Compound, Space group, System, Method, Remark, E_form [eV]
Ni₃Al, "Pm3̄m, no. 221", "neutral Ni vacancy, reference state for the removed atom: pure Ni", RPBE on rescaled r2SCAN geometries, "not checked against measurements; run without spin, though r2SCAN would give the crystal moments", 1.5